{"formula": "GaHg2CuTe2S2", "sg": "#5", "xc": "PBEsol+D3(BJ)", "remark": "doubtful: it includes the strain energy of another functional's geometry", "ΔE_mix vs. I-42m CuHg2GaS4 and I-42m CuHg2GaTe4 [meV per atom]": 15.84}